DFT results

## C1 Ca3 N2 S2 [P-3m1], anion: N
r²SCAN results
hydrolysis energy (forming NH3): -0.93 eV per H₂O